Computed values

When CaCrO3 (space group Pnma) is calculated with r²SCAN+U, the mean linear thermal expansion at 300 K in the full quasi-harmonic approximation by r2SCAN+U is 9.8 10⁻⁶/K.
When Fe9 O10 (space group P$\bar{1}$) is calculated with r²SCAN+U, the mean linear thermal expansion at 300 K in the full quasi-harmonic approximation by r2SCAN+U is 10.2 10⁻⁶/K and the share of the positive part of the expansion at 300 K that modes with a negative Grüneisen parameter cancel, by r2SCAN+U is 0.00 %.
When Bi2 Fe1 Ga1 O6 (space group P1) is calculated with r²SCAN+U, the mean linear thermal expansion at 300 K in the full quasi-harmonic approximation by r2SCAN+U is 2.1 10⁻⁶/K and the share of the positive part of the expansion at 300 K that modes with a negative Grüneisen parameter cancel, by r2SCAN+U is 64 %.